niobium diboride [I4_1/amd, No. 141]
functional: r2SCAN meta-GGA
plasma energy ħω_p along a: 8.4 eV
plasma frequency ωp along c: 7.9 eV

Sr2Cu6P5 [I4/mmm, No. 139]
functional: r2SCAN meta-GGA
plasma energy ħω_p along a: 3.2 eV
plasma frequency ωp along c: 2.7 eV

La4Pd3Ag [Pmm2, No. 25]
functional: r2SCAN meta-GGA
ħΩ_p: 4.2 eV
r.m.s. band velocity at the Fermi level: 0.47 ×10⁶ m/s
N(EF) for both spins: 0.81 per eV per atom
EPC constant λ: 0.55
transport electron-phonon coupling constant: 0.54
energy below which phonons contribute 50% of the transport coupling constant λtr: 8.0 meV

BaPdSn3 [I4mm, No. 107]
functional: PBEsol+SOC
plasma energy ħω_p along a: 4.7 eV
plasma frequency ωp along c: 3.7 eV

YPtAs [P6_3/mmc, No. 194]
functional: r2SCAN meta-GGA
ħΩ_p: 3.0 eV
r.m.s. band velocity at the Fermi level: 0.54 ×10⁶ m/s
logarithmic moment ωln of the Eliashberg function: 10 meV
coupling-weighted RMS phonon energy: 13 meV
λ⟨ω²⟩: 57 meV²
median phonon energy weighted by α²F(ω)/ω: 11 meV

ErNiIn [P-62m]
functional: r2SCAN meta-GGA
plasma energy ħω_p along a: 3.0 eV
plasma frequency ωp along c: 5.1 eV

TiNiIrZn [I-4m2]
functional: r2SCAN meta-GGA
ħΩ_p: 4.6 eV
r.m.s. band velocity at the Fermi level: 0.57 ×10⁶ m/s
logarithmic moment ωln of the Eliashberg function: 17 meV
coupling-weighted RMS phonon energy: 22 meV
λ⟨ω²⟩: 100 meV²
median phonon energy weighted by α²F(ω)/ω: 19 meV

Sc4Bi3Se [Cmmm]
functional: PBEsol+SOC
ħΩ_p: 3.3 eV
r.m.s. band velocity at the Fermi level: 0.50 ×10⁶ m/s
logarithmic moment ωln of the Eliashberg function: 15 meV
coupling-weighted RMS phonon energy: 18 meV
λ⟨ω²⟩: 93 meV²
median phonon energy weighted by α²F(ω)/ω: 17 meV

tantalum monoboride [Cmcm, No. 63]
functional: PBEsol+SOC
ħΩ_p: 4.5 eV
r.m.s. band velocity at the Fermi level: 0.66 ×10⁶ m/s
logarithmic moment ωln of the Eliashberg function: 30 meV
coupling-weighted RMS phonon energy: 43 meV
λ⟨ω²⟩: 410 meV²
median phonon energy weighted by α²F(ω)/ω: 23 meV

InSnSb [P3m1]
functional: PBEsol+SOC
ħΩ_p: 6.3 eV
r.m.s. band velocity at the Fermi level: 1.08 ×10⁶ m/s
N(EF) for both spins: 0.38 per eV per atom
EPC constant λ: 0.68
transport electron-phonon coupling constant: 0.65
energy below which phonons contribute 50% of the transport coupling constant λtr: 7.4 meV

Hf2Ni [I4/mcm, No. 140]
functional: r2SCAN meta-GGA
plasma energy ħω_p along a: 1.9 eV
plasma frequency ωp along c: 2.2 eV

Nb4GaC2 [R-3m]
functional: r2SCAN meta-GGA
plasma energy ħω_p along a: 4.4 eV
plasma frequency ωp along c: 4.5 eV

ZnAl3 [R-3m, No. 166]
functional: r2SCAN meta-GGA
ħΩ_p: 10.7 eV
r.m.s. band velocity at the Fermi level: 1.43 ×10⁶ m/s
N(EF) for both spins: 0.34 per eV per atom
EPC constant λ: 0.44
transport electron-phonon coupling constant: 0.39
energy below which phonons contribute 50% of the transport coupling constant λtr: 24 meV

hafnium silicon selenide [P4/nmm, No. 129]
functional: r2SCAN meta-GGA
ħΩ_p: 3.5 eV
r.m.s. band velocity at the Fermi level: 0.76 ×10⁶ m/s
N(EF) for both spins: 0.16 per eV per atom
EPC constant λ: 0.18
transport electron-phonon coupling constant: 0.18
energy below which phonons contribute 50% of the transport coupling constant λtr: 21 meV

WAl5 [P6322]
functional: r2SCAN meta-GGA
ħΩ_p: 4.0 eV
r.m.s. band velocity at the Fermi level: 0.78 ×10⁶ m/s
N(EF) for both spins: 0.15 per eV per atom
EPC constant λ: 0.16
transport electron-phonon coupling constant: 0.17
energy below which phonons contribute 50% of the transport coupling constant λtr: 27 meV

Hf2ZrN [Cmmm]
functional: PBEsol+SOC
ħΩ_p: 3.6 eV
r.m.s. band velocity at the Fermi level: 0.47 ×10⁶ m/s
N(EF) for both spins: 0.38 per eV per atom
EPC constant λ: 0.25
transport electron-phonon coupling constant: 0.29
energy below which phonons contribute 50% of the transport coupling constant λtr: 20 meV

alpha-NbPd3
functional: r2SCAN meta-GGA
ħΩ_p: 4.5 eV
r.m.s. band velocity at the Fermi level: 0.51 ×10⁶ m/s
logarithmic moment ωln of the Eliashberg function: 17 meV
coupling-weighted RMS phonon energy: 18 meV
λ⟨ω²⟩: 85 meV²
median phonon energy weighted by α²F(ω)/ω: 18 meV

B2 YbZn
functional: r2SCAN meta-GGA
ħΩ_p: 4.4 eV
r.m.s. band velocity at the Fermi level: 0.44 ×10⁶ m/s
N(EF) for both spins: 0.84 per eV per atom
EPC constant λ: 0.15
transport electron-phonon coupling constant: 0.21
energy below which phonons contribute 50% of the transport coupling constant λtr: 14 meV

SmRh3C [Pm-3m, No. 221]
functional: r2SCAN meta-GGA
ħΩ_p: 2.5 eV
r.m.s. band velocity at the Fermi level: 0.53 ×10⁶ m/s
N(EF) for both spins: 0.12 per eV per atom
EPC constant λ: 0.19
transport electron-phonon coupling constant: 0.14
energy below which phonons contribute 50% of the transport coupling constant λtr: 16 meV

BiIn3Te2 [I4/mmm, No. 139]
functional: PBEsol+SOC
ħΩ_p: 5.5 eV
r.m.s. band velocity at the Fermi level: 0.96 ×10⁶ m/s
logarithmic moment ωln of the Eliashberg function: 7.4 meV
coupling-weighted RMS phonon energy: 9.2 meV
λ⟨ω²⟩: 51 meV²
median phonon energy weighted by α²F(ω)/ω: 8.6 meV

ScCoC2 [P4/nmm]
functional: r2SCAN meta-GGA
ħΩ_p: 2.8 eV
r.m.s. band velocity at the Fermi level: 0.52 ×10⁶ m/s
N(EF) for both spins: 0.11 per eV per atom
EPC constant λ: 0.10
transport electron-phonon coupling constant: 0.10
energy below which phonons contribute 50% of the transport coupling constant λtr: 42 meV

LuNiGe2 [Cmcm, No. 63]
functional: r2SCAN meta-GGA
ħΩ_p: 4.8 eV
r.m.s. band velocity at the Fermi level: 0.64 ×10⁶ m/s
logarithmic moment ωln of the Eliashberg function: 12 meV
coupling-weighted RMS phonon energy: 16 meV
λ⟨ω²⟩: 120 meV²
median phonon energy weighted by α²F(ω)/ω: 12 meV

CaNiGe [P4/nmm]
functional: r2SCAN meta-GGA
ħΩ_p: 4.2 eV
r.m.s. band velocity at the Fermi level: 0.43 ×10⁶ m/s
N(EF) for both spins: 0.72 per eV per atom
EPC constant λ: 0.51
transport electron-phonon coupling constant: 0.56
energy below which phonons contribute 50% of the transport coupling constant λtr: 11 meV

Lu4Ir7Ge6 [Im-3m, No. 229]
functional: r2SCAN meta-GGA
ħΩ_p: 2.7 eV
r.m.s. band velocity at the Fermi level: 0.39 ×10⁶ m/s
logarithmic moment ωln of the Eliashberg function: 16 meV
coupling-weighted RMS phonon energy: 18 meV
λ⟨ω²⟩: 76 meV²
median phonon energy weighted by α²F(ω)/ω: 16 meV

BaSn [Cmcm, No. 63]
functional: r2SCAN meta-GGA
plasma energy ħω_p along a: 1.6 eV
plasma energy ħω_p in the b direction: 0.77 eV
plasma frequency ωp along c: 2.2 eV

Sc3NiPt2In3 [P-62m, No. 189]
functional: r2SCAN meta-GGA
ħΩ_p: 4.0 eV
r.m.s. band velocity at the Fermi level: 0.38 ×10⁶ m/s
logarithmic moment ωln of the Eliashberg function: 13 meV
coupling-weighted RMS phonon energy: 17 meV
λ⟨ω²⟩: 160 meV²
median phonon energy weighted by α²F(ω)/ω: 14 meV

Ho5S7 [C2/m, No. 12]
functional: r2SCAN meta-GGA
ħΩ_p: 2.2 eV
r.m.s. band velocity at the Fermi level: 0.62 ×10⁶ m/s
N(EF) for both spins: 0.11 per eV per atom
EPC constant λ: 0.26
transport electron-phonon coupling constant: 0.32
energy below which phonons contribute 50% of the transport coupling constant λtr: 14 meV

PrPt3B [P4mm, No. 99]
functional: r2SCAN meta-GGA
ħΩ_p: 3.8 eV
r.m.s. band velocity at the Fermi level: 0.88 ×10⁶ m/s
N(EF) for both spins: 0.11 per eV per atom
EPC constant λ: 0.10
transport electron-phonon coupling constant: 0.10
energy below which phonons contribute 50% of the transport coupling constant λtr: 13 meV

Nb5Ge3B [P6_3/mcm, No. 193]
functional: r2SCAN meta-GGA
ħΩ_p: 3.6 eV
r.m.s. band velocity at the Fermi level: 0.38 ×10⁶ m/s
N(EF) for both spins: 0.51 per eV per atom
EPC constant λ: 0.54
transport electron-phonon coupling constant: 0.55
energy below which phonons contribute 50% of the transport coupling constant λtr: 20 meV

Nb3Te2 [I4/mmm]
functional: r2SCAN meta-GGA
plasma energy ħω_p along a: 4.9 eV
plasma frequency ωp along c: 1.2 eV

La3SnO [Pm-3m]
functional: PBEsol+SOC
ħΩ_p: 4.7 eV
r.m.s. band velocity at the Fermi level: 0.49 ×10⁶ m/s
logarithmic moment ωln of the Eliashberg function: 12 meV
coupling-weighted RMS phonon energy: 16 meV
λ⟨ω²⟩: 160 meV²
median phonon energy weighted by α²F(ω)/ω: 11 meV

Sr2PdAuAs2 [P-6m2, No. 187]
functional: r2SCAN meta-GGA
plasma energy ħω_p along a: 4.4 eV
plasma frequency ωp along c: 0.23 eV